Relaxed structures from a DFT study of Ge on In's site at the In core of the Lomer edge dislocation in InP (F-43m)

They can include metastable forms and reference structures, such as a clean host or a free molecule. Learned potentials proposed many of the starting structures, and made any amorphous part.

The defect in the dipole's cell (GeIn279P280, charge -1), relaxed in r2SCAN:
560
Lattice="20.6708 -20.9767 -2.0937 20.6722 20.9767 2.0832 0 0 16.707" pbc="T T T"
P 11.023 -5.439 -0.152
In 20.704 -18.758 -0.006
P 22.866 -17.261 -0.008
P 18.739 -17.192 -0.005
In 21.273 -12.772 -0.006
In 25.403 -12.811 -0.007
In 17.208 -12.646 -0.003
In 13.133 -12.456 -0.003
P 27.556 -11.359 -0.008
P 23.356 -11.264 -0.006
P 19.286 -11.205 -0.006
P 11.022 -11.101 0
P 15.227 -11.095 -0.001
In 8.951 -6.886 -0.043
In 13.095 -6.888 -0.044
In 17.211 -6.844 -0.003
In 21.211 -6.741 -0.007
In 25.368 -6.735 -0.007
In 29.593 -6.661 -0.008
In 33.794 -6.661 -0.007
P 6.919 -5.438 0.009
P 15.129 -5.442 0.006
P 19.129 -5.225 -0.007
P 23.24 -5.222 -0.007
P 27.42 -5.176 -0.006
P 35.966 -5.176 -0.009
P 31.693 -5.074 -0.007
In 9.661 -1.25 0.001
In 12.39 -1.255 0.001
In 1.566 -0.761 0.001
In 5.721 -0.846 0.006
In 16.325 -0.847 0.003
In 20.478 -0.762 -0.005
In 24.688 -0.731 -0.005
In 38.699 -0.73 -0.011
In 28.951 -0.649 -0.008
In 34.434 -0.65 -0.008
P 20.23 -20.2 2.083
In 23.129 -15.787 2.08
In 19.011 -15.732 2.085
P 25.289 -14.326 2.078
P 21.121 -14.245 2.082
P 17.115 -14.076 2.085
In 19.303 -9.76 2.083
In 23.374 -9.76 2.082
In 27.554 -9.807 2.08
In 11.022 -9.689 2.079
In 15.2 -9.667 2.069
P 8.948 -8.28 2.058
P 13.097 -8.282 2.056
P 17.274 -8.258 2.086
P 25.457 -8.258 2.081
P 21.317 -8.222 2.081
P 29.62 -8.221 2.08
In 11.023 -4.108 2.054
In 7.045 -4.017 2.097
In 15.003 -4.021 2.095
In 18.911 -3.766 2.086
In 23.023 -3.736 2.083
In 27.272 -3.658 2.082
In 36.114 -3.658 2.079
In 31.694 -3.515 2.081
P 9.061 -2.586 2.086
P 12.988 -2.589 2.086
P 5.246 -2.279 2.091
P 16.799 -2.28 2.088
P 20.885 -2.216 2.084
P 25.047 -2.202 2.084
P 38.338 -2.201 2.078
P 29.362 -2.107 2.081
P 34.023 -2.108 2.081
In 8.519 1.989 2.077
In 13.527 1.989 2.076
In 4.217 2.181 2.087
In 17.829 2.181 2.083
In 22.012 2.219 2.084
In 26.089 2.259 2.083
In 37.299 2.258 2.079
In 29.915 2.754 2.084
In 33.47 2.753 2.078
P 11.024 3.192 2.081
P 6.474 3.592 2.079
P 15.572 3.592 2.076
P 19.85 3.716 2.084
P 23.977 3.785 2.083
P 27.808 4.074 2.084
P 35.578 4.071 2.078
P 31.693 4.47 2.081
In 8.947 8.004 2.087
In 13.099 8.005 2.087
In 17.314 8.167 2.086
In 21.445 8.207 2.084
In 25.508 8.334 2.086
In 29.583 8.521 2.082
P 11.023 9.596 2.086
P 15.161 9.618 2.086
P 19.361 9.714 2.084
P 23.431 9.776 2.085
P 27.489 9.883 2.085
In 25.508 14.137 2.084
In 17.348 14.243 2.085
In 21.505 14.239 2.083
P 19.476 15.756 2.084
P 23.588 15.754 2.081
P 11.023 -5.527 4.144
In 20.701 -18.756 4.172
P 22.863 -17.259 4.17
P 18.736 -17.19 4.174
In 21.271 -12.772 4.171
In 25.405 -12.816 4.169
In 17.197 -12.632 4.166
In 13.13 -12.445 4.171
P 27.556 -11.362 4.168
P 23.357 -11.267 4.17
P 19.284 -11.204 4.17
P 11.022 -11.085 4.17
P 15.219 -11.074 4.161
In 8.951 -6.909 4.173
In 13.095 -6.91 4.171
In 17.204 -6.836 4.174
In 21.215 -6.743 4.171
In 25.37 -6.736 4.17
In 29.594 -6.662 4.168
In 33.794 -6.661 4.169
P 6.927 -5.438 4.179
P 15.121 -5.442 4.176
P 19.135 -5.23 4.173
P 23.244 -5.225 4.17
P 27.423 -5.177 4.17
P 35.964 -5.177 4.167
P 31.693 -5.074 4.169
In 9.655 -1.229 4.177
In 12.394 -1.232 4.177
In 1.563 -0.759 4.178
In 5.72 -0.843 4.179
In 16.325 -0.844 4.176
In 20.481 -0.761 4.173
In 24.69 -0.73 4.172
In 38.696 -0.729 4.167
In 28.953 -0.648 4.17
In 34.433 -0.649 4.169
P 7.939 0.609 4.173
P 14.107 0.609 4.172
P 3.754 0.739 4.176
P 18.291 0.739 4.172
P 22.485 0.776 4.173
P 26.689 0.847 4.171
P 36.697 0.846 4.168
P 30.575 1.378 4.173
P 32.809 1.376 4.168
In 11.024 4.793 4.173
In 6.664 5.091 4.17
In 15.382 5.091 4.168
In 19.588 5.191 4.173
In 23.706 5.246 4.173
In 27.695 5.505 4.173
In 35.691 5.503 4.167
In 31.693 5.82 4.17
P 8.925 6.43 4.172
P 13.121 6.431 4.172
P 17.428 6.651 4.171
P 21.596 6.734 4.171
P 25.6 6.903 4.175
P 29.589 7.136 4.172
P 33.798 7.135 4.17
In 11.023 11.162 4.175
In 15.163 11.17 4.175
In 19.343 11.218 4.173
In 23.415 11.221 4.173
In 27.517 11.311 4.156
P 17.259 12.72 4.173
P 25.444 12.723 4.173
P 13.096 12.757 4.175
P 21.4 12.757 4.171
In 19.692 17.242 4.173
In 23.805 17.214 4.173
P 21.83 18.763 4.173
P 27.497 9.905 6.247
P 20.23 -20.201 6.259
In 23.127 -15.786 6.259
In 19.004 -15.723 6.26
P 25.287 -14.325 6.26
P 21.119 -14.243 6.26
P 17.108 -14.062 6.259
In 19.306 -9.758 6.258
In 23.377 -9.762 6.258
In 27.555 -9.808 6.256
In 11.022 -9.688 6.262
In 15.216 -9.686 6.261
P 8.928 -8.311 6.264
P 13.117 -8.312 6.262
P 17.277 -8.258 6.26
P 25.459 -8.259 6.258
P 21.322 -8.224 6.259
P 29.62 -8.221 6.256
In 11.023 -4.131 6.262
In 7.053 -4.014 6.263
In 14.995 -4.017 6.26
In 18.909 -3.764 6.26
In 23.024 -3.737 6.259
In 27.272 -3.659 6.259
In 36.114 -3.659 6.256
In 31.694 -3.516 6.257
P 9.072 -2.588 6.262
P 12.976 -2.59 6.261
P 5.249 -2.279 6.264
P 16.796 -2.281 6.261
P 20.885 -2.217 6.259
P 25.047 -2.203 6.26
P 38.338 -2.202 6.254
P 29.362 -2.108 6.257
P 34.022 -2.108 6.257
In 8.511 2.005 6.263
In 13.534 2.004 6.263
In 4.214 2.183 6.265
In 17.832 2.184 6.261
In 22.015 2.221 6.262
In 26.091 2.261 6.26
In 37.297 2.259 6.256
In 29.915 2.756 6.261
In 33.47 2.754 6.256
P 11.023 3.196 6.263
P 6.466 3.602 6.264
P 15.58 3.602 6.262
P 19.854 3.719 6.262
P 23.98 3.788 6.262
P 27.809 4.077 6.263
P 35.577 4.074 6.257
P 31.693 4.472 6.26
In 8.947 8 6.262
In 13.099 8 6.262
In 17.312 8.161 6.262
In 21.446 8.207 6.26
In 25.518 8.347 6.256
In 29.585 8.533 6.256
P 11.023 9.593 6.262
P 15.161 9.615 6.262
P 19.36 9.711 6.26
P 23.432 9.776 6.261
In 25.515 14.145 6.261
In 17.346 14.242 6.262
In 21.502 14.236 6.261
P 23.582 15.749 6.261
P 19.472 15.754 6.261
In 20.703 -18.757 8.346
P 22.866 -17.261 8.347
P 18.738 -17.191 8.346
In 21.27 -12.771 8.348
In 25.402 -12.811 8.346
P 27.556 -11.36 8.345
P 23.354 -11.263 8.348
P 19.283 -11.203 8.347
In 17.205 -6.837 8.346
In 21.215 -6.744 8.347
In 25.371 -6.736 8.346
In 29.594 -6.662 8.345
In 33.793 -6.662 8.345
P 6.926 -5.439 8.347
P 15.122 -5.442 8.344
P 19.136 -5.23 8.347
P 23.245 -5.225 8.347
P 27.423 -5.177 8.347
P 35.964 -5.177 8.344
P 31.693 -5.075 8.345
In 9.655 -1.231 8.348
In 12.395 -1.235 8.348
In 5.72 -0.844 8.35
In 16.325 -0.845 8.347
In 20.481 -0.762 8.348
In 24.691 -0.731 8.348
In 38.696 -0.73 8.343
In 28.953 -0.649 8.346
In 34.433 -0.65 8.346
P 18.291 0.738 8.348
P 22.485 0.775 8.349
P 26.69 0.846 8.347
P 36.696 0.845 8.344
P 30.575 1.377 8.348
P 32.809 1.375 8.343
In 23.713 5.255 8.348
In 27.698 5.512 8.349
In 35.688 5.509 8.343
In 31.693 5.827 8.346
P 21.598 6.735 8.349
P 25.607 6.917 8.349
P 29.591 7.146 8.347
P 33.796 7.145 8.345
In 11.023 11.162 8.35
In 19.34 11.216 8.348
In 23.412 11.223 8.348
In 27.501 11.292 8.347
P 17.257 12.719 8.35
P 25.441 12.722 8.347
P 21.395 12.755 8.348
In 19.691 17.241 8.349
In 23.807 17.215 8.348
P 21.83 18.762 8.348
In 17.197 -12.632 8.352
In 13.13 -12.444 8.352
P 11.022 -11.084 8.355
P 15.218 -11.074 8.361
In 8.952 -6.907 8.354
In 13.094 -6.908 8.352
P 11.023 -5.524 8.381
In 1.563 -0.761 8.353
P 7.939 0.606 8.352
P 14.108 0.606 8.351
P 3.754 0.738 8.353
In 11.023 4.795 8.351
In 6.663 5.091 8.357
In 15.383 5.091 8.355
In 19.59 5.192 8.351
P 8.924 6.431 8.353
P 13.122 6.431 8.352
P 17.43 6.652 8.353
In 15.162 11.17 8.35
P 13.096 12.756 8.351
P 20.233 -20.201 10.436
In 23.129 -15.786 10.434
In 19.011 -15.732 10.435
P 25.286 -14.321 10.434
P 21.121 -14.244 10.436
P 17.115 -14.076 10.434
In 19.303 -9.759 10.435
In 23.374 -9.759 10.436
In 27.554 -9.806 10.434
In 11.022 -9.688 10.446
P 17.274 -8.257 10.435
P 25.457 -8.257 10.435
P 21.316 -8.221 10.437
P 29.619 -8.22 10.434
In 7.044 -4.019 10.429
In 15.004 -4.023 10.426
In 18.913 -3.767 10.435
In 23.024 -3.737 10.435
In 27.272 -3.659 10.435
In 36.114 -3.659 10.432
In 31.694 -3.516 10.434
P 9.059 -2.587 10.439
P 12.99 -2.589 10.44
P 5.246 -2.28 10.437
P 16.8 -2.282 10.433
P 20.886 -2.217 10.436
P 25.047 -2.203 10.437
P 38.338 -2.202 10.431
P 29.362 -2.108 10.434
P 34.023 -2.109 10.434
In 8.519 1.986 10.448
In 13.528 1.986 10.446
In 4.216 2.18 10.441
In 17.83 2.181 10.437
In 22.014 2.22 10.436
In 26.09 2.261 10.435
In 37.298 2.259 10.431
In 29.915 2.756 10.436
In 33.47 2.754 10.43
P 11.023 3.194 10.443
P 6.474 3.591 10.448
P 15.573 3.591 10.446
P 19.851 3.716 10.439
P 23.978 3.787 10.434
P 27.809 4.076 10.435
P 35.577 4.074 10.429
P 31.693 4.472 10.432
In 8.947 8.004 10.438
In 13.099 8.005 10.438
In 17.315 8.167 10.439
In 21.447 8.209 10.437
In 25.519 8.348 10.442
In 29.586 8.534 10.437
P 11.023 9.597 10.439
P 15.162 9.618 10.439
P 19.363 9.714 10.438
P 23.433 9.778 10.437
P 27.497 9.905 10.447
In 25.513 14.144 10.434
In 17.346 14.242 10.438
In 21.501 14.236 10.437
P 23.581 15.749 10.435
P 19.471 15.753 10.437
In 15.2 -9.667 10.452
P 8.948 -8.28 10.468
P 13.097 -8.281 10.466
In 11.024 -4.104 10.472
In 20.704 -18.757 12.524
P 22.866 -17.26 12.523
P 18.739 -17.192 12.525
In 21.273 -12.772 12.524
In 25.404 -12.811 12.523
In 17.208 -12.645 12.522
In 13.133 -12.456 12.527
P 27.556 -11.359 12.522
P 23.356 -11.263 12.524
P 19.286 -11.205 12.524
P 11.022 -11.101 12.525
P 15.227 -11.094 12.523
In 17.21 -6.844 12.524
In 21.211 -6.741 12.526
In 25.368 -6.735 12.524
In 29.593 -6.661 12.522
In 33.794 -6.661 12.523
P 6.919 -5.438 12.52
P 15.128 -5.441 12.517
P 19.129 -5.226 12.527
P 23.24 -5.223 12.525
P 27.421 -5.176 12.524
P 35.966 -5.176 12.521
P 31.693 -5.074 12.522
In 9.659 -1.251 12.523
In 12.388 -1.251 12.522
In 1.565 -0.761 12.529
In 5.719 -0.847 12.52
In 16.326 -0.849 12.517
In 20.479 -0.762 12.523
In 24.688 -0.73 12.525
In 38.698 -0.73 12.519
In 28.952 -0.649 12.522
In 34.434 -0.649 12.522
P 7.947 0.583 12.549
P 14.1 0.583 12.547
P 3.757 0.736 12.531
P 18.288 0.736 12.527
P 22.482 0.775 12.525
P 26.688 0.846 12.523
P 36.698 0.845 12.52
P 30.575 1.377 12.524
P 32.809 1.376 12.519
In 11.024 4.803 12.524
In 6.662 5.099 12.528
In 15.384 5.099 12.526
In 19.589 5.192 12.527
In 23.706 5.247 12.523
In 27.695 5.506 12.524
In 35.691 5.503 12.519
In 31.693 5.82 12.521
P 8.924 6.435 12.528
P 13.122 6.436 12.527
P 17.431 6.656 12.527
P 21.597 6.735 12.525
P 25.6 6.904 12.523
P 29.59 7.137 12.521
P 33.798 7.136 12.519
In 11.023 11.164 12.527
In 15.163 11.172 12.528
In 19.344 11.219 12.527
In 23.415 11.222 12.525
In 27.517 11.312 12.538
P 17.259 12.72 12.527
P 25.444 12.723 12.523
P 13.097 12.757 12.528
P 21.4 12.758 12.527
In 19.691 17.241 12.525
In 23.804 17.213 12.522
P 21.83 18.761 12.525
In 8.951 -6.886 12.569
In 13.095 -6.887 12.567
P 11.024 -5.439 12.676
P 20.234 -20.202 14.612
In 23.129 -15.786 14.611
In 19.01 -15.731 14.613
P 25.286 -14.321 14.611
P 21.121 -14.244 14.613
P 17.115 -14.075 14.613
In 19.308 -9.761 14.613
In 23.376 -9.76 14.613
In 27.555 -9.806 14.611
In 11.022 -9.71 14.616
In 15.228 -9.702 14.615
P 8.925 -8.335 14.617
P 13.12 -8.336 14.615
P 17.278 -8.26 14.614
P 25.458 -8.257 14.612
P 21.32 -8.222 14.613
P 29.62 -8.22 14.611
In 7.08 -4.056 14.618
Ge 11.024 -4.117 14.615
In 14.968 -4.06 14.615
In 18.87 -3.762 14.613
In 23.006 -3.735 14.612
In 27.265 -3.658 14.612
In 36.121 -3.658 14.609
In 31.694 -3.515 14.611
P 9.196 -2.719 14.616
P 12.853 -2.72 14.614
P 5.315 -2.284 14.617
P 16.731 -2.286 14.615
P 20.854 -2.22 14.613
P 25.034 -2.204 14.613
P 38.351 -2.203 14.608
P 29.357 -2.108 14.611
P 34.027 -2.109 14.611
In 8.517 2.012 14.616
In 13.528 2.012 14.615
In 4.217 2.182 14.618
In 17.829 2.183 14.614
In 22.012 2.22 14.614
In 26.089 2.26 14.612
In 37.3 2.258 14.609
In 29.915 2.754 14.613
In 33.47 2.752 14.608
P 11.024 3.206 14.616
P 6.468 3.602 14.617
P 15.578 3.602 14.615
P 19.851 3.717 14.615
P 23.977 3.785 14.612
P 27.808 4.074 14.613
P 35.578 4.071 14.607
P 31.693 4.47 14.61
In 8.948 8.005 14.616
In 13.099 8.006 14.616
In 17.314 8.167 14.616
In 21.445 8.208 14.614
In 25.508 8.335 14.612
In 29.583 8.522 14.611
P 11.023 9.598 14.616
P 15.161 9.619 14.616
P 19.361 9.715 14.614
P 23.431 9.776 14.614
P 27.489 9.884 14.609
In 25.509 14.137 14.612
In 17.348 14.243 14.616
In 21.506 14.239 14.616
P 19.476 15.756 14.615
P 23.588 15.753 14.615
P 7.949 0.584 16.684
P 14.097 0.584 16.683
P 3.758 0.736 16.705
P 18.288 0.736 16.7
P 22.481 0.774 16.702
P 26.687 0.845 16.7
P 36.699 0.845 16.697
P 30.575 1.377 16.702
P 32.809 1.375 16.697
In 11.024 4.802 16.708
In 6.662 5.099 16.705
In 15.385 5.1 16.703
In 19.589 5.192 16.703
In 23.706 5.247 16.702
In 27.694 5.504 16.702
In 35.692 5.502 16.696
In 31.693 5.818 16.699
P 8.924 6.435 16.705
P 13.122 6.436 16.704
P 17.431 6.657 16.704
P 21.596 6.735 16.702
P 25.6 6.905 16.702
P 29.589 7.134 16.7
P 33.798 7.133 16.698
In 11.023 11.164 16.705
In 15.162 11.172 16.705
In 19.341 11.218 16.703
In 23.41 11.22 16.703
In 27.488 11.277 16.701
P 17.258 12.72 16.704
P 25.44 12.721 16.701
P 13.096 12.758 16.705
P 21.397 12.757 16.703
In 19.71 17.243 16.703
In 23.847 17.217 16.701
P 21.861 18.758 16.702
